| Compound | Symmetry | Functional | Cohesive energy E_coh from ACFDT-RPA [eV atom⁻¹] |
|---|---|---|---|
| InCaN | #129 | the RPA on formation and cohesion (on r²SCAN's orbitals) | 3.52 |